silicon dangling bond back-bonded to three N atoms with an O atom added, near the interface of Si3N4 on the polar faces of Al0.25Ga0.75N, a-Si3N4/Al0.25Ga0.75N(000-1) N-face, interface 2, 1.0 Å into the a-Si3N4
functional: DFT-HSE06
remark: one site in one model; the site was built around H, so may be tight; a lower structure may be missing; the passivant also bonds to other atoms; not checked against measurements
binding energy (positive if bound) relative to a free O atom (charge 0 before and after): 5.46 eV
binding energy (positive if bound) relative to a free O atom (charge -1 before and after): 7.81 eV
binding energy (positive if bound) relative to a free O atom (Fermi level at the CBM of Al0.25Ga0.75N): 7.81 eV

a Ga dangling bond (backed by three N) with added O near the interface of Si3N4 on the polar faces of GaN, 0.6 Å into the GaN from interface 1, the Ga face, (0001), of GaN against Si3N4
functional: DFT-r2SCAN
remark: one site in one model; the site was built around H, so may be tight; a lower structure may be missing; the passivant also bonds to other atoms; the defect moves or rebonds away from this site; not checked against measurements
binding energy (positive if bound) relative to a free O atom (charge 0 before and after): 5.93 eV
binding energy (positive if bound) relative to a free O atom (charge -1 before and after): 8.25 eV
binding energy (positive if bound) relative to a free O atom (Fermi level at the VBM of GaN): 4.06 eV
binding energy (positive if bound) relative to a free O atom (Fermi level at mid-gap of GaN): 6.25 eV
binding energy (positive if bound) relative to a free O atom (Fermi level at the CBM of GaN): 8.12 eV

V_N–O complex near the Si(001)/Si2N2O interface, Si side of interface 1, d = 0.2 Å
functional: HISS
remark: one site in one model; includes a wider rearrangement of the stack; not checked against measurements
binding energy (positive if bound) relative to a free O atom (charge -1 before and after): 7.51 eV

Si dangling bond (backed by three Si) with added O near the interface of SiO2 on Si0.75Ge0.25(001) strained to Si, 0.8 Å from interface 2 on the Si0.75Ge0.25 side
functional: HISS
remark: one site in one model; the site was built around H, so may be tight; a lower structure may be missing; the passivant also bonds to other atoms; not checked against measurements
binding energy (positive if bound) relative to a free O atom (charge -1 before and after): 6.10 eV
binding energy (positive if bound) relative to a free O atom (Fermi level at the VBM of Si0.75Ge0.25): 5.10 eV
binding energy (positive if bound) relative to a free O atom (Fermi level at mid-gap of Si0.75Ge0.25): 5.69 eV
binding energy (positive if bound) relative to a free O atom (Fermi level at the CBM of Si0.75Ge0.25): 6.10 eV

a Si dangling bond (backed by two O and one Si) with added O near the interface of SiO2 on Si(001) (model 2), 0.9 Å into the amorphous SiO2 from interface 1
functional: DFT-HSE06
remark: one site in one model; a nearby site is lower; a lower state of another sort isn't counted; the site was built around H, so may be tight; a lower structure may be missing; the passivant also bonds to other atoms; not checked against measurements
binding energy (positive if bound) relative to a free O atom (charge 0 before and after): 6.66 eV
binding energy (positive if bound) relative to a free O atom (charge -1 before and after): 7.03 eV

Si dangling bond (backed by three C) with added O near the interface of nitrided SiO2 on the polar faces of 4H-SiC, 0.7 Å inside 4H-SiC at interface 1 with nitrided SiO2 (Si face, (0001))
functional: DFT-r2SCAN
remark: one site in one model; the site was built around H, so may be tight; a lower structure may be missing; the passivant also bonds to other atoms; a nearby site is lower; a lower state of another sort isn't counted; not checked against measurements
binding energy (positive if bound) relative to a free O atom (charge +1 before and after): 3.33 eV

gallium dangling bond back-bonded to three N atoms with an O atom added, near the interface of SiO2 on the polar faces of Al0.25Ga0.75N, cation-polar (0001) Al0.25Ga0.75N/SiO2 interface #1, site 0.6 Å into Al0.25Ga0.75N
functional: DFT-r2SCAN
remark: one site in one model; the site was built around H, so may be tight; a lower structure may be missing; the passivant also bonds to other atoms; not checked against measurements
binding energy (positive if bound) relative to a free O atom (charge 0 before and after): 4.41 eV
binding energy (positive if bound) relative to a free O atom (charge -1 before and after): 7.02 eV
binding energy (positive if bound) relative to a free O atom (Fermi level at mid-gap of Al0.25Ga0.75N): 4.42 eV
binding energy (positive if bound) relative to a free O atom (Fermi level at the CBM of Al0.25Ga0.75N): 6.80 eV

O-decorated V_S near the interface between amorphous SiO2 and monolayer MoS2, 1L-MoS2 side of interface 1, defect-interface separation 1.5 Å
functional: HISS
remark: one site in one model; not checked against measurements
binding energy (positive if bound) relative to a free O atom (charge 0 before and after): 6.64 eV
binding energy (positive if bound) relative to a free O atom (Fermi level at the VBM of monolayer MoS2): 6.64 eV
binding energy (positive if bound) relative to a free O atom (Fermi level at mid-gap of monolayer MoS2): 6.64 eV